When La2Cr4SiGe3C2 in I4mm is calculated with r2SCAN, the enthalpy of formation is -0.4 eV atom⁻¹.
We ran HSE06 on TlInRuH6 in P312 and found that its enthalpy of formation is 0.0 eV atom⁻¹.
When AlTiTa in P4/nmm is calculated with PBEsol, the enthalpy of formation is -0.1 eV atom⁻¹.
We ran PET-MAD-S 1.6 (machine-learned potential) on LaSr2Ca3 in P4/mmm and found that its enthalpy of formation is 0.0 eV atom⁻¹.